Calculations on ZrHf3O (Pm-3m, no. 221) with GGA-PBEsol yield an average DOS within approximately ±0.4 eV of the Fermi level of 0.751 states/eV per atom, a Voigt–Reuss–Hill shear modulus of 79.13 GPa, a Hill-averaged Young's modulus of 201.1 GPa, an elastic tensor component C11 of 226.6 GPa, an elastic tensor component C12 of 105.9 GPa and an elastic tensor component C44 of 94.88 GPa.

With GGA-PBEsol, we obtain for Al3NiMn2 (P4/mmm, no. 123) a cell volume per atom of 12.3 Å3/atom.

Calculations on the Zr_Ba defect (9-fold site) in AuCaBa2 (P4mm, no. 99) (1 out of 16) with GGA-PBEsol yield an average DOS within approximately ±0.4 eV of the Fermi level of 1.031 states/eV per atom.

With LDA, we obtain for the neutral Cu_Y defect (18-fold site) in Cu5Pt5Y2 (Pmmm, no. 47) (24-atom cell, chemical potentials of the pure elements) (remark: doubtful: it includes the strain energy of another functional's geometry) a ΔE_f of 5.32 eV.

With r²SCAN, we obtain for a (001)-oriented surface of AlTaB (Cmcm, no. 63) (6.2 Å thin film) a theoretical E_g of 0.00 eV.

With MACE-MPA-0 (machine-learned potential), we obtain for Nb5Mn4Ru (P4/mmm) a cell volume per atom of 14.8 Å3/atom.

With r²SCAN, we obtain for the neutral Va_Al defect in AlFe4Si3 (P4/mmm, no. 123) (32-atom simulation cell) an average DOS within approximately ±0.4 eV of the Fermi level of 0.663 states/eV per atom.

With HSE, we obtain for Hf4GaSi (I422) a cell volume per atom of 19.3 Å3/atom.